Simulation summary

C49 ZrSi2 by linear response in r2SCAN → electron-phonon coupling strength from r²SCAN with any correction for spin-orbit interaction 0.23